Computed values

Compound & Space group & System & Method & Result \\
\hline
(10-10)-oriented MnCoGe surface & P6$_3$/mmc, No. 194 & 10.4 Å film & DFT (LDA) & DOS within ~0.2 eV of E$_F$ 0.939 states/eV per atom; spin polarization near E$_F$ -15.12 %; maximum local spin moment 2.613 μB \\
Sr$_5$Ca$_2$ & C2/m, No. 12 & - & hybrid DFT (HSE06) & DOS within ~0.4 eV of E$_F$ 0.991 states/eV per atom \\
(11-20)-oriented Ca$_2$LaN$_2$ surface & R-3m, No. 166 & 7.4 Å film & DFT (r2SCAN) & mean nearest-neighbour distance 2.270 Å; film thickness measured between the outermost atomic centers 5.568 Å; minimum interatomic distance 2.214 Å \\
FrKI$_2$ & R-3m, No. 166 & - & PET-MAD-S 1.6 (machine-learned potential) & volume per atom 54 A^3/atom \\
(100)-oriented Fe$_4$Co$_3$Pd surface & I4/mmm, No. 139 & 3.8 Å film & PET-OMat-S (machine-learned potential) & surface formation energy 2.1 J m-2 \\
IrPtNi$_2$Al$_4$ & Cm, No. 8 & $\mathrm{Pd_{Ni}}$ (next to 8 Al, 4 Ir, 1 Ni and 1 Pt), 1 in 8 & DFT-PBEsol & DOS within ~0.4 eV of E$_F$ 0.428 states/eV per atom \\
SrPdGa$_4$ & Cmcm, No. 63 & - & hybrid DFT (HSE06) & formation energy per atom -0.5 eV atom⁻¹ \\
Hf2ZrTi2S10 & C2/m & sheet, 1 layer & SOGGA & conduction band minimum below the vacuum level 5.6 eV \\